## Ba2Mn3Sb2O2 (space group I4/mmm, no. 139), neutral vacancy on the Ba sublattice (V_Ba), μ_Ba at the Ba-rich limit
r²SCAN results
defect formation energy: 3.0 eV

## SrPd2Si2 (space group I4/mmm, no. 139), neutral vacancy on the Si sublattice (V_Si), μ_Si at the Si-rich limit
r²SCAN results
defect formation energy: 1.4 eV

## Sr5Sn2As6 (space group Pbam, no. 55), neutral vacancy on the As sublattice (V_As), Wyckoff site 4h, x = 0.08, y = 0.4, z = 0.5, arsenic-rich growth
r²SCAN+rVV10 results
defect formation energy: 1.2 eV

## stannite-type Cu2HgSnTe4, neutral vacancy on the Hg sublattice (V_Hg), μ_Hg at the Hg-rich limit
r²SCAN+rVV10 results
defect formation energy: 0.8 eV